Calculated properties

r2SCAN+D3(BJ) predicts that HgCaAsCl (space group R3̄m, no. 166) (remark: doubtful: the gap is so narrow that the bands may be inverted) has a hole effective mass (harmonic mean over directions) of 0.222 m₀.
OFR2 gives Al₂InScN₄ (space group P2/m, no. 10) (remark: doubtful) a hole effective mass (harmonic mean over directions) of 0.567 m₀.
HLE16 predicts that SnZn₂GeO₆ (space group R3, no. 146) has a hole effective mass (harmonic mean over directions) of 3.701 m₀.
r2SCAN meta-GGA predicts that Mg3In2O6 (space group R3m) (remark: doubtful) has a hole effective mass (harmonic mean over directions) of 2.452 m₀.
HSE06 hybrid DFT predicts that CuCsFr₂F₆ (space group Fm3̄m, no. 225) has a hole effective mass (harmonic mean over directions) of 1.600 m₀, a GH of 10.27 GPa, a Hill Young's modulus EH of 27.83 GPa, a c11 of 62.19 GPa, a c12 of 16.84 GPa and a c44 of 5.65 GPa.
MS0 gives HfNa₂K₂Te₄ (space group C222, no. 21) a hole effective mass (harmonic mean over directions) of 0.963 m₀.
HSE06 hybrid DFT gives Ga₂Al₂As₃Sb (space group Amm2, no. 38) a hole effective mass (harmonic mean over directions) of 0.187 m₀.
DFT (PBEsol) gives Au₃RbTe₂ (space group P3̄m1, no. 164) a hole effective mass (harmonic mean over directions) of 0.346 m₀, a GH of 6.50 GPa, a Hill Young's modulus EH of 16.82 GPa, a c11 of 28.68 GPa and a c12 of 11.18 GPa.
AM05 gives Zn₃MgSe₄ (space group P4̄m2, no. 115) a hole effective mass (harmonic mean over directions) of 0.297 m₀.
DFT (PBEsol) predicts that PbSr₄Se₅ (space group I4/m, no. 87) has a hole effective mass (harmonic mean over directions) of 0.361 m₀.
DFT (PBEsol) predicts that LaCaAsSe (space group R3m, no. 160) has a hole effective mass (harmonic mean over directions) of 0.569 m₀, a GH of 35.06 GPa, a Hill Young's modulus EH of 87.29 GPa, a c11 of 105.8 GPa and a c12 of 31.71 GPa.
SCAN gives AlK₂H₅ (space group P4/mmm, no. 123) a hole effective mass (harmonic mean over directions) of 0.944 m₀.
DFT-LDA predicts that SrMg2PAs (space group I4mm) has a hole effective mass (harmonic mean over directions) of 0.412 m₀.
PBEsol+SOC gives RhTiAs (space group F4̄3m, no. 216) a hole effective mass (harmonic mean over directions) of 0.585 m₀.
mBJ gives MgCaK₂P₂ (space group P4̄m2, no. 115) (remark: doubtful) a hole effective mass (harmonic mean over directions) of 2.923 m₀.
r2SCAN meta-GGA predicts that InCa₂SbO₆ (space group C2/m, no. 12) has a hole effective mass (harmonic mean over directions) of 1.677 m₀.
r2SCAN meta-GGA gives Pt₃PdTi₂Zr₂Si₄ (space group Fmm2, no. 42) a hole effective mass (harmonic mean over directions) of 0.605 m₀, an ω_max(Γ) of the simulation cell of 350.2 1/cm and a formation energy referenced to the P4̄m2 phases of ZrTiPt₂Si₂ and ZrTiPd₂Si₂ of 0.444 meV per atom.
DFT (PBEsol) gives CdK₂GeTe₄ (space group I4̄, no. 82) a hole effective mass (harmonic mean over directions) of 0.469 m₀.
r2SCAN+rVV10 predicts that Sn2PtS2Se4 (space group P3m1) has a hole effective mass (harmonic mean over directions) of 1.125 m₀, a GH of 23.55 GPa, a Hill Young's modulus EH of 58.68 GPa, a c11 of 140.1 GPa and a c12 of 38.95 GPa.
PBEsol+D4 gives SrSbBiO₆ (space group P312, no. 149) a hole effective mass (harmonic mean over directions) of 3.578 m₀.
LDA (VWN) predicts that BaSrPCl (space group P3m1, no. 156) (remark: doubtful) has a hole effective mass (harmonic mean over directions) of 2.515 m₀.
r2SCAN meta-GGA predicts that Cd₅S₂Se₂Te (space group R3m, no. 160) has a hole effective mass (harmonic mean over directions) of 0.289 m₀.
PBEsol+D3(BJ) gives AuAgMgGeS₄ (space group I4̄, no. 82) a hole effective mass (harmonic mean over directions) of 0.437 m₀.
optB88-vdW gives Ru₃Ti₂P₂ (space group R3m, no. 160) a hole effective mass (harmonic mean over directions) of 0.363 m₀.